Task: estimate the WC result for tetragonal K₄Na₃AgO₄ (I4̄2m).
Answer: energy of formation -1.09 eV/atom

Task: estimate the PET-OMat-S (machine-learned potential) result for monoclinic Sc₄Zr₂Pd₅Pt (C2/m).
Answer: energy of formation -0.84 eV/atom